First-principles data

crystal, method, remark, gate electrode EWF [eV]
"crystalline ReRh/amorphous HfO2 interface, interfacial oxygen 2 nm⁻²", DFT (r2SCAN), a learned potential made the glass; this method failed its lab check, 4.679